DFT results

DFT-LDA predicts that a neutral selenium antisite on the tellurium site (site 1 of 2) in rhombohedral ordered ZnSe0.6Te0.4 (No. 160) (40-atom cell, from the pure elements) (remark: doubtful: it includes the strain energy of another functional's geometry) has an E_f of -0.42 eV.

HSEsol predicts that neutral interstitial lithium in rhombohedral Ba2BiO6Sc (No. 148) (30-atom cell) (remark: doubtful) has a computed largest energy gap near the Fermi level of 1.976 eV and a total spin magnetic moment of the cell of 1 μB.

HSE predicts that fluorine substituting for oxygen in trigonal BaIO6Tl (No. 149) (1 in 18) (remark: doubtful: a label or description may not fit the structure that was computed) has an average nearest-neighbor distance at the doped site of 2.246 Å.

GGA-PBEsol gives rhombohedral BiCs6SbTe6 (No. 160) a direction-averaged hole mass mh (harmonic mean) of 1.244 m₀ and an alloy formation enthalpy from the R3m parent compounds Cs3SbTe3 and Cs3BiTe3 of 0.524 meV per atom.

HISS predicts that the (11-20) surface of Cd2Hg3S2Te3 (R3m) (8.8 Å film) has a computed band gap of 1.90 eV.

MGGAC predicts that rhenium substituting for manganese in B2 MnPd (No. 221) (1 in 16) has a near-Fermi-level density of states (DOS, window half-width ≈ 0.4 eV) of 0.506 states/eV per atom, a DOS spin polarization near EF of 3.26 % and a largest local magnetic moment (spin contribution) of 4.278 μB.

HSE predicts that a (001)-oriented surface of tetragonal AlFe2 (No. 141) (5.6 Å film) (remark: doubtful) has a work function Φ of 4.39 eV.

PET-MAD-S 1.6 (machine-learned potential) predicts that a neutral missing titanium atom (site 2 of 6) in monoclinic NiPtSi8Ti6 (No. 6) (32-atom cell, from the pure elements) has an E_f of 3.12 eV.

GGA-PBEsol predicts that a (001)-oriented surface of B20 manganese monosilicide (6.7 Å film) has a near-Fermi-level density of states (DOS, window half-width ≈ 0.2 eV) of 0.603 states/eV per atom, a DOS spin polarization near EF of -38.19 % and a largest local magnetic moment (spin contribution) of 2.699 μB.

r²SCAN predicts that a neutral palladium antisite on the copper site (5-fold site) in tetragonal Cu3Ge4La2Pd (No. 115) (30-atom cell, from the pure elements) has an E_f of -0.82 eV.

GGA-PBEsol predicts that a (10-10)-oriented surface of rhombohedral BaGdO3 (No. 167) (5.3 Å film) has a VBM depth below vacuum of 4.60 eV.

HSE gives a (010)-oriented surface of monoclinic O6SnSr2Zr (No. 14) (5.8 Å film) a mean nearest-neighbor separation of 2.074 Å, a z_max − z_min of the slab's atomic positions of 4.858 Å and a closest atom–atom distance of 1.913 Å.